| Crystal | Case | Theory | Remark | Result |
|---|---|---|---|---|
| inward diffusion of B at the Mo(111) surface | 1.9 B atoms/nm², from its most stable site on the surface to that up to 2.15 Å deep | rev-vdW-DF2 | not checked against measurements; a whole plane shifted sideways, so it may depend on the slab's size | overall electronic energy barrier (w/o ZPVE) 2.33 eV; ZPE correction to Ea 0.04 eV; attempt frequency at 300 °C 8.7e+11 s⁻¹ |
| α-cristobalite SiO2(101) with 2.4 –OSiMe3 and 2.4 OH per square nanometre | reaction O-H* + AlMe3 → O-AlMe2* + CH4 (first ligand exchange), 1.63 nm² cell | HSE06-D3(BJ)//r2SCAN+rVV10 | r2SCAN+rVV10 missed its lab check on barriers; includes a rearrangement after desorption | overall ΔE‡ including the desorption step (greatest rise from any state to any that follows it) 0.52 eV |